Simulation summary

Calculations on monoclinic ZrO2 (P21/c) with optB88-vdW, Reuss's bound, as under hydrostatic pressure yield a compression modulus of 157 GPa. Experimentally, ZrO2 (P21/c) has a bulk modulus of 210 GPa (ZrO2 type, 7-coordinated).

Calculations on CdI2-type cobalt(II) iodide with PBE+D3 (remark: in its own antiferromagnetic order) yield a net magnetization of 0.0 μB per atom.